Relaxed structures from a DFT study of these cases:
- C on O's site with added F near the interface of amorphous Al2O3 on amorphous InGaZnO4
- C on O's site near the interface of amorphous Al2O3 on amorphous InGaZnO4

They can include metastable forms and reference structures, such as a clean host or a free molecule. Learned potentials proposed many of the starting structures, and made any amorphous part.

A periodic cell (Al52CGa20In20O157Zn20, charge +4), relaxed in r2SCAN:
270
Lattice="11 0 0 0 11 0 0 0 25.6374" pbc="T T T"
O 0.25 9.912 0.237
Ga 8.258 3.734 0.281
O 7.524 9.465 0.279
O 5.532 7.12 0.407
In 2.564 3.892 0.484
Zn 6.935 0.262 0.724
Zn 3.571 0.474 0.677
Ga 5.652 5.283 1.028
In 9.386 9.082 1.038
O 8.907 5.297 1.103
In 3.505 7.467 1.129
O 5.884 3.259 1.15
In 10.907 6.115 1.164
O 1.347 7.707 1.151
O 3.801 5.332 1.368
O 9.084 2.634 1.56
Zn 10.969 2.891 1.641
O 0.44 0.973 1.748
O 3.177 2.148 1.704
O 3.278 9.829 1.693
Zn 1.407 9.638 1.836
O 0.914 4.454 2.207
O 5.727 0.284 2.369
O 8.719 10.641 2.401
Ga 5.572 2.125 2.51
O 9.606 7.514 2.515
O 6.358 5.63 2.814
Zn 8.377 5.856 2.929
Ga 10.296 0.339 3.021
O 4.299 7.716 3.104
Zn 8.665 2.922 3.383
Ga 2.774 2.009 3.484
O 0.296 9.733 3.454
In 4.214 9.905 3.559
O 6.998 2.14 3.746
O 1.05 6.727 3.723
O 4.508 2.745 3.92
Zn 4.968 4.741 3.921
Ga 10.686 7.954 3.944
Ga 1.382 4.901 3.96
In 7.333 10.955 4.084
O 9.327 4.474 4.316
Zn 2.873 7.128 4.294
In 6.005 7.38 4.338
O 2.871 0.421 4.435
O 9.972 1.52 4.391
O 1.578 3.009 4.432
O 3.197 5.199 4.594
O 5.966 9.456 4.558
O 7.932 6.941 4.942
Zn 1.434 10.051 5.013
O 2.918 8.844 5.151
Zn 10.736 3.25 5.331
Ga 5.821 2.479 5.417
O 8.732 10.075 5.429
O 6.187 4.312 5.5
O 10.665 8.142 5.742
O 6.788 1.009 5.943
O 0.829 4.896 5.945
In 8.204 5.083 5.96
O 5.056 6.873 6.183
In 2.735 3.877 6.289
In 9.754 0.611 6.363
Zn 2.91 0.824 6.559
O 4.3 2.271 6.556
In 8.674 8.294 6.561
Zn 0.32 6.572 6.742
O 0.737 10.766 6.663
O 9.837 2.681 6.995
In 3.796 8.282 6.976
O 4.216 10.403 7.308
O 1.822 2.322 7.366
Zn 5.632 5.393 7.387
O 9.391 6.368 7.354
In 6.43 10.818 7.563
O 1.692 7.767 7.669
O 7.41 4.492 7.834
O 7.021 8.816 7.819
O 3.981 4.4 7.909
Ga 0.786 9.399 7.896
O 8.515 0.483 8.094
Ga 4.4 2.544 8.508
In 8.124 2.598 8.454
O 6.13 1.799 8.64
In 0.367 3.173 8.578
O 10.056 9.163 8.579
Zn 8.644 5.528 8.983
O 4.03 8.368 9.114
Ga 3.859 10.262 9.191
O 5.444 6.06 9.325
O 3.59 1.094 9.441
O 1.867 9.955 9.352
O 1.737 4.506 9.515
O 9.56 3.886 9.551
In 6.183 7.987 9.58
Ga 3.796 5.119 9.66
Zn 2.128 7.865 9.722
O 10.978 1.457 9.816
In 9.507 0.017 9.895
Zn 1.753 0.859 10.04
O 5.69 10.238 9.999
Ga 9.817 8.024 10.052
O 8.224 7.049 10.164
O 4.392 3.454 10.287
O 0.367 7.157 10.38
Zn 6.298 1.117 10.477
O 8.16 1.542 10.547
O 3.027 6.342 10.916
In 0.976 5.382 11.223
O 9.65 9.448 11.262
In 9.413 2.879 11.524
Ga 3.866 2.461 11.718
O 2.274 1.615 11.785
O 3.348 9.253 11.821
Ga 4.11 7.454 11.943
O 5.863 8.031 11.917
Zn 7.728 6.292 11.993
Zn 5.097 10.148 11.953
O 5.242 1.26 12.157
O 0.059 3.861 12.201
O 8.258 4.496 12.281
O 5.617 5.474 12.575
O 10.193 1.251 12.799
Ga 9.823 8.951 13.029
Ga 1.024 1.314 13.084
O 4.325 3.77 13.11
C 5.609 4.333 13.07
O 8.304 7.786 13.187
O 0.603 8.243 13.29
Ga 2.274 9.201 13.331
O 1.191 5.513 13.594
O 3.333 7.244 13.565
O 6.29 10.281 13.558
Zn 3.199 5.261 13.688
Ga 6.658 8.472 13.707
Ga 6.164 1.153 13.804
O 7.672 2.177 13.891
Al 7.827 4.004 13.922
Al 0.192 4.048 14.011
O 1.514 10.781 13.957
O 1.201 2.647 14.283
Al 0.771 6.969 14.537
O 9.541 9.959 14.508
O 9.535 3.913 14.689
In 9.348 1.085 14.773
O 7.417 5.512 14.912
O 3.101 9.227 15.058
O 5.772 7.684 15.208
O 10.219 7.197 15.312
Al 3.646 7.556 15.444
O 5.335 1.427 15.462
O 4.097 5.75 15.463
Al 1.974 10.432 15.739
Al 5.824 5.751 15.792
O 1.956 6.827 15.787
O 3.047 3.505 15.894
Al 8.683 6.462 15.851
Al 9.878 8.936 15.922
Al 1.42 2.559 16.089
O 0.666 4.337 16.082
O 7.918 0.328 16.249
O 2.249 1.034 16.32
O 10.569 1.94 16.339
Al 2.404 5.127 16.278
O 8.264 8.199 16.302
Al 4.556 2.806 16.417
O 0.465 9.616 16.397
Al 6.165 0.33 16.597
Al 9.896 3.672 16.594
O 5.809 4.075 16.586
O 5.518 9.75 16.845
Al 6.585 8.247 16.91
O 8.205 2.916 17.039
O 8.981 5.227 17.072
O 6.645 6.375 17.31
O 3.952 7.657 17.356
Al 7.34 4.384 17.483
O 2.718 10.139 17.636
Al 8.149 1.334 17.72
O 4.236 1.959 17.925
Al 4.183 9.291 17.923
O 2.533 5.255 18.01
O 1.53 2.619 18.09
Al 0.98 9.558 18.144
Al 2.612 1.053 18.185
O 6.499 0.933 18.25
O 10.308 3.529 18.481
Al 2.82 6.9 18.544
Al 10.934 1.843 18.744
Al 1.15 4.325 18.742
O 1.421 7.934 18.661
O 6.758 8.463 18.69
O 10.24 9.098 18.663
O 0.902 0.24 18.837
O 9.38 0.864 18.829
O 0.108 5.748 18.936
Al 7.211 6.749 19.111
O 7.504 4.692 19.226
Al 9.451 5.04 19.248
O 8.935 6.816 19.349
Al 10.686 7.432 19.335
Al 5.132 1.51 19.45
O 4.545 9.364 19.647
Al 9.464 10.298 19.686
O 3.395 0.805 19.9
Al 6.317 9.68 19.978
O 3.534 6.705 20.153
O 5.991 2.799 20.44
O 1.856 4.231 20.424
O 6.024 6.316 20.354
O 0.444 1.93 20.5
O 7.981 10.024 20.477
O 5.816 0.345 20.692
Al 0.922 0.203 20.752
Al 6.2 4.567 20.751
O 1.924 9.714 20.791
O 9.77 4.686 20.97
Al 3.631 10.278 20.953
O 0.061 7.451 21.07
O 10.364 10.454 21.15
Al 2.933 5.416 21.174
Al 4.942 7.442 21.242
Al 1.283 2.989 21.553
O 6.228 8.713 21.552
O 4.389 4.519 21.679
Al 6.66 1.634 21.752
Al 1.607 8.163 21.799
Al 0.041 5.767 21.864
O 3.558 8.459 22.032
O 8.285 2.348 22.244
O 1.822 6.298 22.226
Al 7.653 9.604 22.17
O 7.18 4.83 22.287
Al 8.867 4.192 22.42
O 2.675 2.432 22.532
O 1.024 0.439 22.555
O 0.437 3.994 22.684
O 3.924 10.976 22.684
Al 4.161 3.276 22.898
Al 10.608 10.248 22.918
O 7.05 0.101 22.992
O 5.601 2.264 23.103
O 9.745 5.91 23.127
O 5.076 6.707 23.053
O 9.083 9.07 23.051
Al 2.501 0.821 23.306
O 0.763 8.861 23.306
Al 6.517 5.815 23.609
Al 4.101 8.086 23.663
Al 5.389 10.946 23.712
Al 9.248 7.438 23.787
Al 8.698 1.707 23.863
O 10.015 0.551 24.21
O 9.316 3.523 24.231
O 7.52 7.192 24.169
O 5.343 9.228 24.268
Al 0.092 3.937 24.369
O 4.074 3.478 24.662
O 2.815 8.031 24.809
O 2.175 0.5 24.972
Al 5.723 2.66 25.001
O 6.593 4.643 24.997
Al 1.016 8.376 25.028
O 7.49 1.972 25.166
O 0.987 5.154 25.247
Al 6.519 8.265 25.184
O 5.207 0.836 25.259
O 10.237 7.642 25.251
O 0.654 2.585 25.367
Al 0.465 0.744 25.501

A periodic cell (Al52CGa20In20O157Zn20, charge +6), relaxed in HSE06:
270
Lattice="11 0 0 0 11 0 0 0 25.6374" pbc="T T T"
O 0.224 9.843 0.233
Ga 8.246 3.683 0.255
O 7.51 9.394 0.317
In 2.558 3.864 0.414
O 5.491 7.095 0.409
Zn 6.86 0.179 0.675
Zn 3.521 0.481 0.675
Ga 5.622 5.257 1.002
In 10.857 6.052 1.02
In 9.375 9.025 1.05
O 5.857 3.236 1.133
O 8.894 5.254 1.066
In 3.483 7.431 1.15
O 1.323 7.624 1.184
O 3.768 5.289 1.395
O 9.069 2.635 1.577
Zn 10.961 2.8 1.563
O 0.39 0.887 1.717
O 3.027 2.143 1.696
O 3.269 9.824 1.711
Zn 1.4 9.611 1.806
O 0.94 4.4 2.066
O 5.753 0.266 2.384
Ga 5.658 2.097 2.49
O 9.65 7.42 2.508
O 8.734 10.533 2.467
O 6.348 5.641 2.794
Zn 8.351 5.848 2.858
Ga 10.303 0.264 3.036
O 4.224 7.688 3.15
Zn 8.748 2.876 3.421
O 0.305 9.632 3.441
Ga 2.778 2.008 3.49
Ga 1.654 4.847 3.649
In 4.178 9.894 3.56
O 7.037 2.143 3.752
O 4.527 2.735 3.828
Zn 5.005 4.706 3.886
Ga 10.728 7.832 3.927
O 1.081 6.552 4.002
In 7.327 10.908 4.076
In 5.961 7.382 4.336
O 2.799 0.418 4.416
O 10.039 1.488 4.383
O 9.353 4.465 4.379
O 1.593 3.12 4.489
Zn 2.914 7.118 4.487
O 5.927 9.445 4.544
O 3.241 5.154 4.635
O 7.876 6.962 4.948
Zn 1.349 9.921 5.036
O 2.954 8.891 5.243
Ga 5.851 2.466 5.341
Zn 10.746 3.389 5.374
O 6.174 4.304 5.505
O 8.716 10.096 5.486
O 10.695 8.121 5.722
O 6.741 0.971 5.903
In 8.173 5.124 5.941
O 4.961 6.879 6.175
In 2.744 3.857 6.324
In 9.764 0.634 6.359
O 4.251 2.251 6.352
Zn 2.849 0.742 6.452
In 8.668 8.302 6.523
O 0.843 4.682 6.729
O 0.768 10.8 6.659
Zn 0.343 6.582 6.817
O 9.889 2.65 6.992
In 3.865 8.377 7.054
O 9.363 6.431 7.319
Zn 5.616 5.355 7.355
O 4.232 10.543 7.45
In 6.481 10.842 7.563
O 2.147 2.202 7.732
O 1.727 7.845 7.723
O 7.435 4.513 7.814
O 7.007 8.832 7.832
Ga 0.835 9.471 7.937
O 4.055 4.227 8.008
O 8.499 0.526 8.098
Ga 4.279 2.349 8.245
In 8.157 2.639 8.442
In 0.425 3.366 8.493
O 6.078 1.845 8.591
O 10.123 9.26 8.637
Zn 8.665 5.591 8.946
O 5.352 6.122 9.209
O 4.063 8.45 9.16
O 1.954 10.105 9.339
Ga 3.902 10.334 9.318
O 9.595 3.98 9.52
Ga 3.735 5.198 9.594
In 6.189 7.994 9.597
O 10.885 1.601 9.72
O 1.906 4.454 9.704
Zn 1.667 1.002 9.82
O 3.751 1.283 9.758
Zn 2.16 7.931 9.764
In 9.507 0.09 9.903
Ga 9.858 8.098 10.081
O 5.707 10.278 10.073
O 8.261 7.104 10.163
O 0.387 7.178 10.38
Zn 6.297 1.169 10.451
O 8.146 1.639 10.511
O 4.614 3.78 10.812
O 3.048 6.436 10.91
In 1.049 5.458 11.31
O 9.689 9.521 11.288
In 9.424 2.961 11.469
Ga 3.714 2.096 11.555
O 2.054 1.492 11.702
O 3.392 9.257 11.887
C 4.699 4.336 12.002
Zn 7.887 6.333 11.992
Ga 4.138 7.456 12.017
O 5.904 7.997 11.956
Zn 5.177 10.11 12.012
O 5.243 1.268 12.193
O 10.975 4.004 12.223
O 8.112 4.487 12.316
O 5.311 5.359 12.274
O 10.108 1.34 12.84
O 3.953 3.698 12.867
Ga 0.938 1.274 13.12
Ga 9.861 8.992 13.055
O 8.352 7.82 13.19
O 0.617 8.233 13.317
Ga 2.279 9.208 13.366
O 1.231 5.524 13.628
O 3.365 7.2 13.618
O 6.352 10.3 13.59
Ga 6.711 8.482 13.756
Ga 6.149 1.165 13.855
Zn 3.218 5.212 13.9
O 7.58 2.298 13.963
Al 8.021 4.043 14.007
Al 0.247 4.058 14.021
O 1.494 10.771 13.988
O 1.235 2.647 14.256
O 9.563 9.983 14.538
Al 0.771 6.968 14.582
O 9.62 3.949 14.724
In 9.296 1.101 14.806
O 7.413 5.497 14.897
O 3.094 9.214 15.077
O 5.811 7.689 15.226
O 10.21 7.193 15.342
O 5.301 1.429 15.488
O 4.129 5.76 15.548
Al 3.643 7.552 15.488
Al 5.851 5.754 15.826
O 1.963 6.803 15.822
Al 1.978 10.424 15.777
O 3.065 3.526 15.875
Al 8.664 6.48 15.918
Al 9.891 8.939 15.946
Al 1.428 2.546 16.083
O 0.695 4.32 16.108
O 7.88 0.349 16.242
O 2.266 1.034 16.327
O 10.578 1.94 16.302
O 8.268 8.227 16.314
Al 2.384 5.118 16.354
O 0.478 9.596 16.416
Al 4.556 2.816 16.457
Al 6.136 0.342 16.629
Al 9.934 3.663 16.634
O 5.832 4.069 16.596
Al 6.592 8.259 16.934
O 5.516 9.752 16.873
O 8.233 2.902 17.038
O 8.991 5.204 17.076
O 6.706 6.378 17.298
O 3.955 7.651 17.383
Al 7.36 4.355 17.499
O 2.718 10.13 17.639
Al 8.142 1.328 17.732
O 4.227 1.963 17.948
Al 4.18 9.284 17.947
O 1.527 2.602 18.091
O 2.542 5.237 18.067
Al 2.609 1.042 18.2
Al 0.984 9.535 18.165
O 6.494 0.953 18.262
O 10.313 3.505 18.497
Al 2.829 6.89 18.581
O 1.425 7.913 18.679
O 6.742 8.439 18.709
O 10.243 9.072 18.663
O 0.905 0.219 18.842
O 9.386 0.831 18.81
Al 10.938 1.817 18.761
Al 1.15 4.299 18.779
O 0.109 5.721 18.95
Al 7.214 6.731 19.132
O 7.499 4.681 19.23
Al 9.449 5.027 19.261
O 8.938 6.798 19.34
Al 10.689 7.409 19.345
Al 5.122 1.497 19.469
O 4.538 9.347 19.666
Al 9.457 10.269 19.681
O 3.399 0.778 19.902
Al 6.306 9.657 19.999
O 3.538 6.685 20.184
O 1.866 4.196 20.442
O 6.026 6.3 20.372
O 0.446 1.897 20.502
O 5.974 2.788 20.453
O 7.974 9.999 20.475
O 5.825 0.332 20.698
Al 0.907 0.17 20.757
Al 6.187 4.551 20.766
O 1.912 9.685 20.795
O 9.748 4.67 20.972
Al 3.613 10.251 20.959
O 0.051 7.422 21.078
O 10.35 10.423 21.145
Al 2.928 5.392 21.194
Al 4.938 7.421 21.267
Al 1.284 2.951 21.554
O 6.217 8.703 21.57
Al 6.654 1.62 21.744
O 4.383 4.496 21.7
Al 1.597 8.127 21.804
Al 0.025 5.736 21.865
O 3.539 8.432 22.051
O 8.27 2.32 22.236
O 1.803 6.265 22.231
Al 7.649 9.588 22.169
O 7.167 4.797 22.297
Al 8.856 4.159 22.419
O 2.659 2.397 22.549
O 1.002 0.404 22.557
O 0.401 3.947 22.654
O 3.91 10.949 22.678
Al 4.154 3.232 22.887
Al 10.594 10.201 22.908
O 7.063 0.084 23.011
O 9.07 9.031 23.042
O 5.583 2.207 23.107
O 9.729 5.871 23.13
O 5.066 6.695 23.071
Al 2.48 0.776 23.302
O 0.752 8.824 23.309
Al 6.503 5.787 23.607
Al 4.083 8.073 23.681
Al 5.378 10.937 23.694
Al 8.655 1.638 23.841
Al 9.227 7.403 23.767
O 9.984 0.492 24.2
O 9.294 3.472 24.223
O 7.506 7.158 24.176
Al 0.069 3.855 24.329
O 5.333 9.217 24.276
O 4.073 3.448 24.65
O 2.803 8.006 24.842
O 2.146 0.43 24.961
Al 5.713 2.627 24.991
O 6.571 4.621 24.999
Al 1.005 8.34 25.024
O 7.472 1.938 25.165
O 0.977 5.082 25.174
O 10.219 7.606 25.237
Al 6.496 8.227 25.177
O 5.179 0.807 25.262
O 0.631 2.512 25.324
Al 0.432 0.674 25.465

A periodic cell (Al52CGa20In20O157Zn20, charge +5, net moment 1 μB), relaxed in HSE06:
270
Lattice="11 0 0 0 11 0 0 0 25.6374" pbc="T T T"
O 0.232 9.904 0.232
Ga 8.268 3.741 0.265
O 7.525 9.449 0.288
O 5.522 7.131 0.386
In 2.583 3.898 0.467
Zn 6.901 0.236 0.699
Zn 3.555 0.497 0.671
Ga 5.65 5.295 1.01
In 9.381 9.071 1.034
O 5.875 3.263 1.142
O 8.921 5.299 1.093
In 10.91 6.11 1.149
In 3.504 7.467 1.116
O 1.351 7.699 1.146
O 3.803 5.341 1.347
O 9.091 2.653 1.549
Zn 10.985 2.891 1.613
O 0.423 0.964 1.732
O 3.128 2.171 1.698
O 3.268 9.856 1.702
Zn 1.4 9.642 1.817
O 0.884 4.47 2.236
O 5.733 0.299 2.365
O 8.724 10.612 2.425
Ga 5.605 2.133 2.503
O 9.619 7.519 2.513
O 6.345 5.656 2.798
Zn 8.365 5.878 2.894
Ga 10.291 0.339 3.008
O 4.283 7.731 3.092
Zn 8.674 2.922 3.365
Ga 2.785 2.033 3.482
O 0.303 9.741 3.454
In 4.215 9.919 3.538
O 7.008 2.146 3.746
O 1.055 6.744 3.775
O 4.522 2.754 3.894
Zn 4.949 4.751 3.896
Ga 10.693 7.971 3.939
Ga 1.387 4.915 3.967
In 7.33 10.959 4.073
O 9.301 4.472 4.329
Zn 2.879 7.148 4.308
In 5.984 7.404 4.316
O 2.892 0.444 4.435
O 9.975 1.515 4.387
O 1.597 3.013 4.465
O 5.958 9.47 4.526
O 3.19 5.207 4.603
O 7.897 6.964 4.932
Zn 1.451 10.08 4.988
O 2.938 8.876 5.165
Zn 10.704 3.269 5.315
Ga 5.829 2.5 5.39
O 6.172 4.334 5.481
O 8.687 10.095 5.464
O 10.629 8.161 5.739
O 6.76 1.015 5.921
In 8.167 5.113 5.928
O 0.822 4.885 5.957
O 5.058 6.925 6.174
In 2.712 3.877 6.287
In 9.755 0.609 6.35
Zn 2.945 0.835 6.516
O 4.314 2.296 6.534
In 8.635 8.295 6.53
O 0.728 10.777 6.642
Zn 0.292 6.577 6.707
O 9.899 2.65 7.014
In 3.802 8.319 6.977
O 9.355 6.388 7.323
Zn 5.615 5.408 7.351
O 4.226 10.446 7.364
O 1.962 2.316 7.514
In 6.441 10.832 7.533
O 1.686 7.772 7.644
O 7.416 4.476 7.796
O 7.026 8.841 7.843
Ga 0.774 9.391 7.845
O 3.965 4.437 7.868
O 8.498 0.508 8.078
In 8.121 2.602 8.437
Ga 4.378 2.556 8.457
O 6.112 1.794 8.636
In 0.378 3.153 8.586
O 10.075 9.192 8.605
Zn 8.646 5.527 8.941
O 4.03 8.368 9.109
Ga 3.879 10.258 9.227
O 5.439 6.067 9.3
O 1.891 9.947 9.289
O 9.541 3.876 9.544
O 1.714 4.526 9.505
O 3.628 1.103 9.616
Ga 3.777 5.135 9.614
In 6.176 7.979 9.574
Zn 2.118 7.849 9.674
O 10.922 1.453 9.805
In 9.468 0.006 9.867
Zn 1.649 0.735 10.024
O 5.687 10.214 10.035
Ga 9.835 8.046 10.062
O 4.357 3.457 10.223
O 8.259 7.042 10.166
O 0.376 7.169 10.396
Zn 6.32 1.091 10.464
O 8.165 1.534 10.558
O 3.037 6.343 10.907
In 0.992 5.395 11.214
O 9.664 9.468 11.274
Ga 3.76 2.164 11.37
In 9.417 2.881 11.501
O 2.139 1.505 11.751
Ga 4.068 7.497 11.942
O 5.835 8.03 11.939
O 3.324 9.278 11.854
Zn 7.868 6.288 11.987
Zn 5.109 10.132 11.977
O 5.217 1.259 12.145
O 0.034 3.903 12.188
O 8.213 4.461 12.339
C 5.214 4.28 12.514
O 5.575 5.431 12.49
O 10.157 1.331 12.887
O 4.086 3.799 12.853
Ga 9.824 8.964 13.044
Ga 0.996 1.296 13.145
O 8.305 7.8 13.181
O 0.591 8.241 13.332
Ga 2.256 9.203 13.37
O 1.175 5.529 13.602
O 3.341 7.247 13.576
O 6.311 10.303 13.565
Ga 6.655 8.479 13.706
Ga 6.132 1.172 13.808
Zn 3.148 5.289 13.78
O 7.592 2.277 13.958
Al 0.248 4.038 13.982
Al 8.047 4.021 14.019
O 1.493 10.772 14.006
O 1.268 2.667 14.281
O 9.548 9.966 14.526
Al 0.75 6.963 14.577
O 9.647 3.934 14.732
In 9.319 1.084 14.819
O 7.422 5.472 14.908
O 3.094 9.217 15.079
O 5.8 7.685 15.214
O 10.199 7.19 15.347
O 5.325 1.435 15.475
O 4.126 5.749 15.469
Al 3.651 7.553 15.461
Al 5.844 5.748 15.811
O 1.971 6.797 15.791
Al 1.978 10.425 15.783
O 3.08 3.513 15.901
Al 8.652 6.482 15.927
Al 9.888 8.938 15.935
Al 1.444 2.557 16.106
O 0.715 4.324 16.15
O 7.91 0.342 16.255
O 2.266 1.032 16.341
O 10.593 1.942 16.322
Al 2.412 5.114 16.33
O 8.27 8.23 16.323
O 0.469 9.602 16.424
Al 4.571 2.807 16.458
Al 6.16 0.346 16.614
Al 9.955 3.67 16.639
O 5.829 4.077 16.608
Al 6.59 8.262 16.921
O 5.525 9.761 16.86
O 8.242 2.909 17.032
O 9.003 5.208 17.08
O 6.713 6.38 17.282
O 3.967 7.651 17.364
Al 7.371 4.362 17.495
O 2.721 10.128 17.645
Al 8.16 1.337 17.735
O 4.242 1.954 17.949
Al 4.19 9.288 17.935
O 2.564 5.25 18.049
O 1.544 2.609 18.11
Al 2.619 1.045 18.209
Al 0.989 9.545 18.173
O 6.509 0.961 18.251
O 10.322 3.514 18.506
Al 2.841 6.898 18.57
O 1.435 7.918 18.671
O 6.744 8.441 18.698
O 10.259 9.086 18.687
O 9.397 0.85 18.825
Al 10.951 1.833 18.773
Al 1.167 4.317 18.762
O 0.914 0.233 18.852
O 0.119 5.734 18.945
Al 7.226 6.737 19.124
O 7.514 4.69 19.228
Al 9.463 5.034 19.268
O 8.949 6.806 19.342
Al 10.701 7.418 19.347
Al 5.138 1.502 19.469
O 4.55 9.361 19.654
Al 9.475 10.289 19.694
O 3.409 0.784 19.909
Al 6.32 9.666 19.989
O 3.552 6.7 20.173
O 1.869 4.228 20.44
O 6.035 6.307 20.36
O 0.461 1.921 20.516
O 5.991 2.799 20.452
O 7.989 9.998 20.468
O 5.847 0.343 20.688
Al 0.924 0.192 20.767
Al 6.195 4.562 20.772
O 1.916 9.698 20.792
O 9.774 4.682 20.983
Al 3.622 10.253 20.962
O 0.066 7.435 21.078
Al 2.942 5.414 21.192
O 10.359 10.46 21.16
Al 4.954 7.435 21.256
Al 1.294 2.986 21.564
O 6.234 8.71 21.557
O 4.395 4.513 21.697
Al 6.673 1.632 21.752
Al 1.604 8.152 21.809
Al 0.049 5.758 21.875
O 3.562 8.462 22.032
O 8.284 2.354 22.246
O 1.828 6.298 22.233
Al 7.66 9.603 22.168
O 7.179 4.829 22.299
Al 8.867 4.197 22.43
O 2.677 2.422 22.542
O 1.027 0.422 22.562
O 0.451 3.998 22.688
O 3.923 10.971 22.678
Al 4.168 3.257 22.898
Al 10.606 10.24 22.925
O 7.066 0.103 22.988
O 5.597 2.231 23.104
O 9.75 5.905 23.133
O 5.079 6.717 23.057
O 9.085 9.065 23.051
Al 2.501 0.808 23.307
O 0.757 8.85 23.308
Al 6.518 5.822 23.614
Al 4.106 8.104 23.664
Al 5.395 10.968 23.692
Al 9.254 7.435 23.785
Al 8.694 1.704 23.858
O 10.01 0.548 24.202
O 9.322 3.522 24.226
O 7.525 7.194 24.164
O 5.354 9.245 24.256
Al 0.097 3.924 24.366
O 4.087 3.471 24.657
O 2.82 8.046 24.811
O 2.165 0.487 24.967
Al 5.727 2.654 25.003
O 6.6 4.656 25.005
Al 1.014 8.377 25.028
O 7.49 1.98 25.159
Al 6.519 8.269 25.166
O 5.205 0.834 25.256
O 0.995 5.123 25.264
O 10.239 7.636 25.252
O 0.652 2.572 25.354
Al 0.455 0.737 25.487
